Computed values

## Nb2Co2O7 (C2/m)
r²SCAN+U results
remark: has imaginary modes; without LO-TO splitting
top zone-centre optical mode: 909 cm⁻¹

## Sr2B2S5 (P1)
r²SCAN and r²SCAN+rVV10 results
remark: signs depend on the cell's orientation
r53: -2.52 pm/V
r31: -1.89 pm/V
r32: -1.54 pm/V
r13: -1.49 pm/V
r43: -1.34 pm/V
r21: 1.08 pm/V

## BaO (P63/mmc)
r²SCAN results
Ba-projected mean phonon frequency: 97 cm⁻¹
O-projected mean phonon frequency: 234 cm⁻¹

## RbAuF4 (I4/mcm), electrons
r²SCAN + SOC results
remark: The electrons are so heavy that they may hop rather than move in bands, which the calculation assumes
Seebeck coefficient (1e+18 cm⁻³ doping, 900 K): -810 μV K⁻¹
Seebeck coefficient (1e+19 cm⁻³ doping, 900 K): -612 μV K⁻¹
Seebeck coefficient (1e+20 cm⁻³ doping, 900 K): -413 μV K⁻¹
Seebeck coefficient (1e+21 cm⁻³ doping, 900 K): -212 μV K⁻¹

## Te (R-3), mobile electrons
HSE06 + SOC results
Seebeck coefficient (1e+18 cm⁻³ doping, 600 K): -634 μV K⁻¹
Seebeck coefficient (1e+19 cm⁻³ doping, 600 K): -447 μV K⁻¹
Seebeck coefficient (1e+20 cm⁻³ doping, 600 K): -264 μV K⁻¹
Seebeck coefficient (1e+21 cm⁻³ doping, 600 K): -116 μV K⁻¹

## BiSe2 (C2/m)
r²SCAN+rVV10 results
computed band gap: 0.51 eV

## Ni2SiO4 (Pnma)
r²SCAN+U and HSE06 results
static dielectric constant: 7.2
experiment: static permittivity = 7.04 (olivine, ceramic, microwave frequency, 95.7% dense, Hakki-Coleman resonator)

## Sb2O8STe (P-1), mobile electrons
HSE06 + SOC results
peak τ-scaled power factor σS²/τ at 300 K: 10 ×10¹⁰ W/(m K² s)
peak τ-scaled power factor σS²/τ at 600 K: 14 ×10¹⁰ W/(m K² s)
peak τ-scaled power factor σS²/τ at 900 K: 15 ×10¹⁰ W/(m K² s)

## LiC5H3O2N4·2H2O (P1), mobile electrons
r²SCAN + SOC results
Seebeck coefficient (1e+18 cm⁻³ doping, 900 K): -741 μV K⁻¹
Seebeck coefficient (1e+19 cm⁻³ doping, 900 K): -543 μV K⁻¹
Seebeck coefficient (1e+20 cm⁻³ doping, 900 K): -345 μV K⁻¹
Seebeck coefficient (1e+21 cm⁻³ doping, 900 K): -149 μV K⁻¹

## BiAg3S3 (R3c), mobile electrons
HSE06 + SOC results
Seebeck coefficient (1e+18 cm⁻³ doping, 300 K): -527 μV K⁻¹
Seebeck coefficient (1e+19 cm⁻³ doping, 300 K): -330 μV K⁻¹
Seebeck coefficient (1e+20 cm⁻³ doping, 300 K): -147 μV K⁻¹
Seebeck coefficient (1e+21 cm⁻³ doping, 300 K): -40 μV K⁻¹

## SrAg2ZnF8 (P-1)
r²SCAN and HSE06 results
electronic dielectric constant: 2.71
ε_ion: 5.23
real part of the refractive index: 1.65
double refraction: 0.238
normal-incidence reflectivity from ε_∞: 0.060
α_el: 14.7 Å³ per formula unit

## Cr5RbS8 (C2/m)
r²SCAN and HSE06 results
electronic dielectric constant: 7.63
ε_ion: 4.44
real part of the refractive index: 2.76
double refraction: 0.331
normal-incidence reflectivity from ε_∞: 0.219
α_el: 43.6 Å³ per formula unit

## VNaCs2F6 (C2/m)
r²SCAN+U and HSE06 results
static dielectric constant: 6.4

## MgAgAs-type PtErSb, mobile electrons
r²SCAN + SOC results
remark: The undoped crystal's own electrons and holes change the coefficient by 10 μV/K or more up to 10¹⁸ per cm³ at 600 K and up to 10¹⁹ at 900 K, and the second set's often at heavier doping and lower temperature too. Those values hang on the gap, and on giving electrons and holes the same relaxation time. In the DFT code and without spin-orbit coupling, HSE06 gives these bands a gap of 0.67 eV
peak τ-scaled power factor σS²/τ at 300 K: 22 ×10¹⁰ W/(m K² s)
peak τ-scaled power factor σS²/τ at 600 K: 72 ×10¹⁰ W/(m K² s)
peak τ-scaled power factor σS²/τ at 900 K: 120 ×10¹⁰ W/(m K² s)

## InNaSi2O6 pyroxene
r²SCAN results
mean force-constant self-term for Na: 52 N/m
mean force-constant self-term for In: 306 N/m
mean force-constant self-term for Si: 726 N/m
mean force-constant self-term for O: 325 N/m

## Au2CaGeSe2S2 (C2)
r²SCAN+rVV10 results
remark: has imaginary modes
wavenumber of the most imaginary phonon mode: -58 cm⁻¹
phonon cut-off frequency ν_max: 377 cm⁻¹
maximum longitudinal phonon frequency at the Gamma point: 374 cm⁻¹

## AuRb3Si4 (Pmmn), 300 K
r²SCAN results
50% quantile of the κ_L-weighted phonon frequency distribution for a 100 nm grain size: 33 cm⁻¹
90% quantile of the κ_L-weighted phonon frequency distribution for a 100 nm grain size: 92 cm⁻¹

## Ti2ZnLa2O8 (P-4m2), 600 K
r²SCAN results
50% quantile of the κ_L-weighted phonon frequency distribution for a 100 nm grain size: 88 cm⁻¹
90% quantile of the κ_L-weighted phonon frequency distribution for a 100 nm grain size: 378 cm⁻¹

## Hg3AsSe4I (P63mc)
r²SCAN and r²SCAN+rVV10 results
static dielectric constant: 16.3

## K2TiI6O18 (R-3)
r²SCAN results
remark: without LO-TO splitting
top zone-centre optical mode: 838 cm⁻¹

## ReDy3O7 (C2221)
r²SCAN results
specific heat at constant volume at 298 K: 0.276 J/(g K)

## 6H-perovskite Ru2FeBa3O9
r²SCAN+U results
per-axis rms displacement of Ba atoms from equilibrium at 0 K: 0.036 Å
per-axis rms displacement of Fe atoms from equilibrium at 0 K: 0.040 Å
per-axis rms displacement of Ru atoms from equilibrium at 0 K: 0.030 Å
per-axis rms displacement of O atoms from equilibrium at 0 K: 0.058 Å

## SrVP2O8 (C2/m)
r²SCAN+U and HSE06 results
electronic dielectric constant: 3.29
ε_ion: 15.2
real part of the refractive index: 1.81
double refraction: 0.146
normal-incidence reflectivity from ε_∞: 0.084
α_el: 15.7 Å³ per formula unit

## Mg2SrBa3Si4O14 (Cm), p-type conduction
r²SCAN + SOC results
remark: The holes are so heavy that they may hop rather than move in bands, which the calculation assumes
Seebeck coefficient (1e+18 cm⁻³ doping, 300 K): 757 μV K⁻¹
Seebeck coefficient (1e+19 cm⁻³ doping, 300 K): 558 μV K⁻¹
Seebeck coefficient (1e+20 cm⁻³ doping, 300 K): 361 μV K⁻¹
Seebeck coefficient (1e+21 cm⁻³ doping, 300 K): 171 μV K⁻¹

## ZnMg5O6 (C2/m)
r²SCAN results
formation energy: -2.73 eV per atom

## EuPS3 (P21/c), 600 K
r²SCAN results
upper cut-off frequency enclosing 50% of the integrated spectral thermal conductivity κ(ω): 27 cm⁻¹
upper cut-off frequency enclosing 90% of the integrated spectral thermal conductivity κ(ω): 53 cm⁻¹

## Ca2AlMoO6 (P21/c)
r²SCAN+U results
d_NN(Al–O): 1.88 Å
d_NN(Mo–O): 1.91 Å
d_NN(Ca–O): 2.34 Å

## Dy3S2Cl5 (Pnma), 300 K
r²SCAN results
upper cut-off frequency enclosing 50% of the integrated spectral thermal conductivity κ(ω): 38 cm⁻¹
upper cut-off frequency enclosing 90% of the integrated spectral thermal conductivity κ(ω): 122 cm⁻¹

## AlGaZnSe4 (I-4), mobile electrons
HSE06 + SOC results
Seebeck coefficient (1e+18 cm⁻³ doping, 600 K): -374 μV K⁻¹
Seebeck coefficient (1e+19 cm⁻³ doping, 600 K): -188 μV K⁻¹
Seebeck coefficient (1e+20 cm⁻³ doping, 600 K): -71 μV K⁻¹

## Cu2AlBS4 (I-4)
r²SCAN results
static dielectric constant: 8.5

## Cd2SrAs2 (P-3m1), 300 K
r²SCAN+rVV10 results
a-axis lattice thermal conductivity of a single 100 nm grain: 2.3 W/m·K
intragrain lattice thermal conductivity along b for a grain size of 100 nm: 2.3 W/m·K
lattice thermal conductivity along the c axis within a single 100 nm grain: 1.5 W/m·K

## TlCuThSe3 (Cmcm)
r²SCAN and r²SCAN+rVV10 results
electronic dielectric constant: 7.75
ε_ion: 10.9
real part of the refractive index: 2.78
double refraction: 0.263
normal-incidence reflectivity from ε_∞: 0.222
α_el: 26.7 Å³ per formula unit